With DFT-r2SCAN, we obtain for heavily doped AlSb (F-43m) with 3.12% substitution of Al by Ge ([Ge] = 5.4×10²⁰ cm⁻³) (regular array of uncharged dopant atoms, r2SCAN+rVV10-optimized cell of the undoped host, spin-orbit effects omitted) (remark: not checked against measurements) an atom-projected weight of Ge at the conduction band edge E_C of 3.4 % and a spin splitting at the bottom of the conduction band (E_minority − E_majority) of 0.006 eV.